Computed values

Compound & Symmetry & Case & Functional & Strain normal to the (0001) plane [%] \\
\hline
ordered W$_{0.5}$Mo$_{0.5}$Te$_{2}$ & P$\bar{6}$m2, hexagonal & -2.4% biaxial strain parallel to (0001) & rev-vdW-DF2 & 1.243 \\
ordered Ga$_{0.5}$Al$_{0.5}$N & P3m1, trigonal & -3.6% biaxial strain parallel to (0001) & PBE & 1.692 \\
Co9 Mo1 Ta2 & R3m, rhombohedral & +1.6% biaxial strain parallel to (0001) & PBEsol & -1.004 \\
Bi6 Se1 Te5 & P3m1, trigonal & -3% biaxial strain parallel to (0001) & PBE+D3(BJ) & 3.538 \\
Nb1 S1 Se1 & P3m1, trigonal & +2.4% biaxial strain parallel to (0001) & PBE+D3(BJ) & -0.902 \\
S4 Sn1 Ti1 & P3m1, trigonal & +1% biaxial strain parallel to (0001) & PBE+D3(BJ) & -0.591 \\
S2 Se2 Ta1 W1 & P3m1, trigonal & +2.4% biaxial strain parallel to (0001) & r2SCAN+D3(BJ) & -0.696 \\
VAl3O6 & R3 & -1% biaxial strain in the (0001) plane & PBE & 0.641 \\